compound, space group, theory, me* [m0]
CuAu-I In₀.₅Al₀.₅As, -, r²SCAN+rVV10, 0.10
Ti8O13, R-3, r²SCAN+U, 12.00
Tl3Bi2InS6, C2/m, r²SCAN+rVV10, 0.24
triclinic C₁₉H₁₁NO₃, P1̄, r²SCAN+rVV10, 4.70
monoclinic As1 Ba1 Rb1 S4, P2₁/m, r²SCAN+rVV10, 0.92
orthorhombic C₈H₁₆B₂CaN₄, Ccce, r²SCAN+rVV10, 3.60
orthorhombic Mg2 N4 Si1 Ti1, Pmn2₁, r²SCAN, 1.50
monoclinic Br8 Rb2 Sn3, C2/m, r²SCAN+rVV10, 0.61
C6H6AgLiN4, P21/c, r²SCAN+rVV10, 1.50
monoclinic BaI₂·2H₂O, C2/c, r²SCAN, 0.31
tetragonal lithium iodate, -, r²SCAN, 2.40
monoclinic Au1 Cs1 F6 Rb1, Cm, r²SCAN, 11.00
triclinic C₁₅H₁₀N₂S, P1̄, r²SCAN+rVV10, 2.90
monoclinic Ag1 Cl6 Na1 Zn2, C2/c, r²SCAN+rVV10, 0.40
tetragonal Ag1 Al1 Ge1 S4, I4̄, r²SCAN, 1.60
orthorhombic CoO₂ (cobalt dioxide), Pnma, r²SCAN+U, 2.80